Task: estimate the DFT (r2SCAN) result for a Eu₂RhH₆(1 1 1) slab (space group Fm3̄m).
Answer: work function Φ 1.43 eV

Task: estimate the DFT (r2SCAN) result for a Rb₂IrN₂(112̄0) slab (space group P3̄m1).
Answer: work function Φ 2.26 eV

Task: estimate the DFT (r2SCAN) result for a Pt₈Si₂B(5 1 1) slab (space group C2/m).
Answer: work function Φ 5.07 eV

Task: estimate the DFT (r2SCAN) result for a MgNiGe(3 0 1) slab (space group Pnma) (NM calculation).
Answer: work function Φ 4.08 eV

Task: estimate the DFT (r2SCAN) result for the (101) surface of Cu4Se5S (space group Pmmn).
Answer: work function Φ 5.46 eV

Task: estimate the DFT (r2SCAN) result for the (0001) surface of PbIr2O6 (space group P-31m).
Answer: work function Φ 4.75 eV

Task: estimate the r2SCAN+rVV10 result for a NiRhGe(0 1 3) slab (space group Pnma) (NM calculation).
Answer: work function Φ 4.89 eV

Q: What does DFT (r2SCAN) give for the (211) surface of A15 Ti3Hg (space group Pm-3n)?
A: The work function Φ is 3.75 eV.